DFT results

Task: estimate the BEEF-vdW on rev-vdW-DF2 geometries result for an ordered monolayer of the phosphonic acid C11H25O3P (R-PO(OH)2 → RPO3H* + ½ H2, R = undecyl) on bare Cu(100) (remark: not checked against measurements; a small difference, which magnifies errors).
Answer: reaction energy per additional molecule as coverage goes from 3.94 to 4.51 nm⁻² (negative if favourable) -2.6 eV

Q: What does PBEsol give for Ba2BiSb2 in Immm (structure optimized with r2SCAN, axes chosen so that c > b > a) (remark: without dispersion, so weakly bound layers or chains may lie too far apart)?
A: The a-axis ρ₀λ figure of merit in the constant-mean-free-path approximation is 36.2 ×10⁻¹⁶ Ω m², the ρ₀λ product along b (constant mean free path approximation) is 13.0 ×10⁻¹⁶ Ω m², the resistivity–mean free path product for transport along c, constant-λ approximation is 176 ×10⁻¹⁶ Ω m² and the ρλ (constant λ, from direction-averaged σ) is 27.2 ×10⁻¹⁶ Ω m².

Q: What does scalar-relativistic r2SCAN give for the Ge–Pt pair (neutral atoms, isolated) (most stable electronic state found within the spin-unrestricted approach)?
A: The number of unpaired electrons (nα − nβ) at r = 0.35 Å is 2, the number of unpaired electrons (nα − nβ) at r = 0.4 Å is 2, the number of unpaired electrons (nα − nβ) at r = 0.45 Å is 2, the number of unpaired electrons (nα − nβ) at r = 0.5 Å is 2, the number of unpaired electrons (nα − nβ) at r = 0.6 Å is 2 and the number of unpaired electrons (nα − nβ) at r = 0.7 Å is 2.

Task: estimate the optB86b-vdW on r2SCAN geometries result for Al_W in tungsten mononitride in Pm-3m (chemical-potential range limited by precipitation of the pure elements or by vacancies forming spontaneously, without other compounds as competing phases) (remark: not checked against measurements).
Answer: Al impurity formation energy in the W-rich limit, referenced to bulk Al 0.65 eV and Al impurity formation energy in the N-rich limit, referenced to bulk Al -0.44 eV

Q: What does r2SCAN give for cleavage on the (100) plane of Si in Fd-3m (cut between atomic planes 1.36 Å apart) (remark: not checked against measurements)?
A: The relaxed work of separation W_sep in the 1×1 surface cell (both surfaces combined) is 4.69 J/m², the rigid decohesion energy (sum over both surfaces, no relaxation) is 4.86 J/m², the σ_max of the rigid traction–separation curve is 34.0 GPa, the opening δ at σ_max is 0.6 Å and the rigid decohesion energy per bond crossing the cleavage plane is 2.24 eV.

Task: estimate the r2SCAN result for the metal with the most spin at interstitial H (charge 0; with a neutral H atom or a hole on O) in amorphous indium-zinc oxide (2:1 In:Zn) (remark: a learned potential made the glass; the isotropic part lacks core polarization; such forms are almost never the stable ones; most sites ionize in HSE06).
Answer: isotropic ⁶⁷Zn hyperfine coupling (mean over 4 sites where that is Zn) -51.0 MHz, isotropic ⁶⁷Zn hyperfine coupling (lowest of 4 sites where that is Zn) -76.0 MHz, isotropic ⁶⁷Zn hyperfine coupling (highest of 4 sites where that is Zn) -29.0 MHz and scatter (1σ) of the isotropic ⁶⁷Zn hyperfine coupling (over 4 sites where that is Zn) 23 MHz

Q: What does r2SCAN give for an O atom (neighbours Ga at 1.80 Å (which has 4 O), Zn at 1.94 Å (5 O), Zn at 1.96 Å (4 O)) in amorphous gallium-zinc oxide (1:1 Ga:Zn) (defect-free, melt-quenched sample 2) (remark: not checked against measurements; a learned potential made the glass)?
A: The ΔEB(O 1s, initial state) with respect to the pristine-film O average is -0.35 eV.

Q: What does PBEsol on HSE06 geometries give for C_i in sapphire (aluminum oxide) (charge +1, spin 1/2, about C1 symmetry, nucleus: O with 4 Al at 1.86 to 2.00 Å, 2.4 Å from the atom with the most spin) (remark: this charge is never the stable one)?
A: The Fermi contact hyperfine coupling a_iso of ¹⁷O is -30.0 MHz, the uniaxial hyperfine constant b of the oxygen-17 nucleus (A∥ = a + 2b) is -8.35 MHz, the CQ(¹⁷O) is 2.56 MHz and the integrated spin magnetization in the atom's Voronoi volume is 0.055 electrons.

Task: estimate the rev-vdW-DF2 result for the Langmuir–Hinshelwood reaction between H2O* and Br* giving HBr* and OH* on Mo/N-terminated beta-Mo2N(001) (remark: not checked against measurements).
Answer: reaction energy for separately adsorbed reactants and products 1.55 eV

Q: What does RPBE//rev-vdW-DF2 give for Si-terminated PtSi(011) slab (axes b < a < c) carrying adsorbed CH3C(O)CHCCH2 (remark: the same calculation in rev-vdW-DF2 missed its lab check on binding energies)?
A: The G_ads (harmonic), 10 Pa, 200 °C is -0.67 eV, the G_ads (harmonic), 10 Pa, 300 °C is -0.35 eV and the G_ads (harmonic), 10 Pa, 400 °C is -0.03 eV.

Q: What does HSE06 give for oxygen vacancy in 3:1:2 amorphous In-Ga-Zn oxide (In:Ga:Zn cation ratio) (168-atom cell, configuration 6) (remark: a learned potential made the glass; not checked against measurements; the RPA puts such levels lower in energy; corrected for the glass's own relaxation)?
A: The +2/0 transition level depth below the conduction band edge, from the global-minimum site of each charge state is -0.38 eV.

Task: estimate the PBE0-D3(BJ)//ωB97X-D3(BJ) result for the splitting of a free VOF2 molecule into neutral VF2 and O fragments (remark: not checked against measurements).
Answer: ΔE_diss(0 K) 5.54 eV

Q: What does ωB97X-D3(BJ) give for gaseous SiI(OMe)2⁺ (singlet, cation of: iododimethoxosilicon)?
A: The ZPE is 2.400 eV.

Task: estimate the r2SCAN ΔSCF on r2SCAN+rVV10 geometries result for a surface W atom (bonded to 10 W, and to Xe of the adsorbate; level with the adsorbate-free surface's top heavy atom) beside reacted XeF2 (split into Xe (on W) and 2 × F (on W)) on clean W(110) (surface coverage 0.88 nm⁻²) (remark: its lab check passed, but had no case like this; other products may be lower).
Answer: Fermi-referenced W 4f7/2 XPS binding energy calibrated to a single measured peak 31.12 eV, tungsten 4f7/2 core-electron binding energy shift (ΔCEBE) from the same level in the substrate -0.28 eV, W 4f7/2 core-level shift excluding final-state screening, relative to the same line of the substrate -0.09 eV and W 4f7/2 XPS shift due to final-state effects, measured from the substrate's own peak -0.19 eV

Task: estimate the RPBE ΔSCF on r2SCAN+rVV10 geometries result for a surface Ti atom (bonded to H and 8 Si, and to C of the adsorbate; level with the adsorbate-free surface's top heavy atom) beside intact adsorbed AlEt3 on bare TiSi2 (001) substrate (C54 phase) (surface coverage 0.64 nm⁻²) (remark: its lab check passed, but had no case like this; the thin slab distorts; the surface is metastable, as it has a lower form; its calibration, in a metal, may not carry over).
Answer: Fermi-referenced Ti 2p3/2 XPS binding energy calibrated to a single measured peak 453.89 eV

Task: estimate the PBEsol + harmonic transition-state theory on rescaled r2SCAN geometries and vibrations result for H_i migration in AlOs in Pm-3m (excl. tunneling effects) (remark: not checked against measurements).
Answer: common logarithm of the diffusion constant in m² s⁻¹ at 100 °C -9.3, common logarithm of the diffusion constant in m² s⁻¹ at 400 °C -8.1, common logarithm of the diffusion constant in m² s⁻¹ at 800 °C -7.5, Arrhenius activation energy Ea of diffusion at 400 °C 0.21 eV and log₁₀[D₀/(m² s⁻¹)] at 400 °C -6.5

Task: estimate the r2SCAN+rVV10 result for Ta(NtBu)(NEt2)3 adsorbed on bare Co(0001) (non-dissociative adsorption, θ = 0.68 nm⁻²) (remark: partly dissociated, with a bond stretched by over 18%).
Answer: min. d(Ta–Co), adsorbate Ta to surface Co 2.60 Å, min. d(N–Co), adsorbate N to surface Co 1.98 Å, largest change in tantalum-nitrogen bond length on adsorption 0.407 Å, largest change in carbon-nitrogen bond length on adsorption 0.026 Å and largest change in carbon-hydrogen bond length on adsorption 0.016 Å

Task: estimate the r2SCAN-D4/SMD//B3LYP-D4 result for Si–H bond cleavage in Si(OH)F2-H by F⁻ in aqueous solution (3 additional explicit waters, etchant concentration 1 mol/L, associative mechanism, alternative to the lowest-energy path located) (remark: this method missed its lab check).
Answer: Gibbs free energy barrier at 25 °C (largest rise from the reactants or any preceding minimum) 81.1 kJ mol⁻¹

Task: estimate the PBEsol result for the (2 1 -1)-oriented surface of tungsten disilicide (C11b structure, unreconstructed, vicinal to (110), second lowest-energy edge termination in PBEsol at midway chemical potentials, whose least coordinated atom is Si with 5 neighbours, with 1 more Si atom per period than the crystal and its terraces would have) (remark: not checked against measurements).
Answer: surface formation energy (chemical potentials midway between the pure elements' limits) 2.68 J/m²

Task: estimate the DD-r2SCAN result for a nearest-neighbor V_O–V_In pair in IGZO in P2/m (ordered cation sublattice, sites In(6 O, d̄ = 2.19 Å) and O(3 In + 1 Zn, d̄ = 2.12 Å), M = 1 μB at q = +2 and 2 μB at q = +1, metastable state for q = +2) (remark: may be a broken-symmetry spin state; one charge is never the lowest (negative U); other motions may carry the capture; from an extrapolated curve; such barriers missed their lab check, and real ones can be far lower).
Answer: Marcus barrier for electron capture in charge state +2 1.22 eV

Task: estimate the B2GP-PLYP-D3(BJ)//ωB97X-D3(BJ) result for the reaction VOBr(g) + e⁻ → VBr⁺(g) + O(g) + 2e⁻ (remark: not checked against measurements).
Answer: Eth (thermochemical, 0 K) 14.01 eV

Q: What does r2SCAN with semicore states give for an O atom (bonded to 1 In, 1 Ga and 1 Zn at 1.86 to 2.15 Å) in amorphous mixed oxide of indium, gallium and zinc in the atomic proportions 2:2:1 (defect-free, melt-quenched sample 5) (remark: such values missed their lab check; a learned potential made the glass)?
A: The ¹⁷O QCC (C_Q) is 5.98 MHz.

Task: estimate the HSE06 on r2SCAN geometries result for an O atom (bonded to 3 In; to 2 In and 1 Zn without the defect; 2.65 Å from the defect) at interstitial H (charge -1; as H on metal; nearest metals Zn at 1.6 Å, Zn at 1.7 Å, In at 2.6 Å, In at 2.7 Å and In at 3.5 Å) in amorphous mixed oxide of indium, gallium and zinc in the atomic proportions 3:1:1 (remark: such values missed their lab check; a learned potential made the glass; usually not the lowest form at this charge; includes a lasting rearrangement of the glass).
Answer: ¹⁷O QCC (C_Q) 5.46 MHz

Q: What does CCSD(T)//ωB97X-D3(BJ) give for electron-attachment-induced NH2 loss from gas-phase HfCl(NH2) giving HfCl⁻ (remark: not checked against measurements; the spin-orbit correction may lower a closed shell slightly too much)?
A: The Eth (thermochemical, 0 K) is 4.19 eV.